{"formula": "HfZr2CrC4", "sg": "P1, triclinic", "case": "Cm atomic arrangement", "xc": "HSE06 hybrid DFT", "computed energy gap [eV]": 0.00}